{"formula": "NiCu7", "sg": "Fm-3m", "xc": "r2SCAN meta-GGA", "root-mean-square displacement of Ni along one axis at 298 K [Å]": 0.074, "root-mean-square displacement of Cu along one axis at 298 K [Å]": 0.076}
{"formula": "CuAl2-type Zr2Fe", "xc": "r2SCAN meta-GGA", "root-mean-square displacement of Zr along one axis at 298 K [Å]": 0.097, "root-mean-square displacement of Fe along one axis at 298 K [Å]": 0.102}